First-principles data

NiMnGe4 (P4/mmm) | PET-OMat-S (machine-learned potential) | Voigt–Reuss–Hill shear modulus: 41.16 GPa | E_Hill: 109.8 GPa | C11: 152.9 GPa | C12: 106.3 GPa | C13: 63.68 GPa | C33: 223.5 GPa
CuNi6Os (P4/mmm) | MACE-MPA-0 (machine-learned potential) | Voigt–Reuss–Hill shear modulus: 97.64 GPa | E_Hill: 253.6 GPa | C11: 292.7 GPa | C12: 164.1 GPa | C13: 169.4 GPa | C33: 298.2 GPa